Calculated properties

LAK on r²SCAN geometries predicts that an In atom (bonded to 6 O at 2.17 to 2.25 Å) in a-InGaZnO₄ (defect-free, melt-quenched sample 4) (remark: such values missed their lab check, which had only other elements; a learned potential made the glass) has an indium-115 quadrupolar coupling C_Q of 150 MHz.